First-principles data

Calculations on zinc-blende CdSe with PBE+D3(BJ) yield a calculated band gap E$_{g}$ of 0.57 eV. In experiments on it, the band gap is 1.67 eV (zincblende).
Calculations on BaSr$_{2}$Sn$_{3}$O$_{9}$ in P4/mmm with HSE06 yield a calculated band gap E$_{g}$ of 2.83 eV.
Calculations on cubic CsPbBr3 in Pm-3m (at 1.5 GPa) with HSE06+D3(BJ) yield a calculated band gap E$_{g}$ of 1.76 eV.
With r²SCAN+rVV10, we obtain for In$_{3}$Te$_{4}$ in R$\bar{3}$m (+1.6% biaxial strain in the (0001) plane) a calculated band gap E$_{g}$ of 0.00 eV.
With PBEsol, we obtain for YIn$_{4}$N$_{5}$ in I4/mmm (on the lattice of YSc4N5) a calculated band gap E$_{g}$ of 0.50 eV.
With PBE, we obtain for Ru$_{5}$Pt in P$\bar{6}$m2 (+1.5% biaxial strain in the (0001) plane) a calculated band gap E$_{g}$ of 0.00 eV.
With HSE06@PBE, we obtain for In$_{2}$BN$_{3}$ in Cmc2$_{1}$ a calculated band gap E$_{g}$ of 1.83 eV.
With r²SCAN+D3(BJ), we obtain for Rb$_{2}$SnBrClI$_{4}$ in I4mm a calculated band gap E$_{g}$ of 0.67 eV.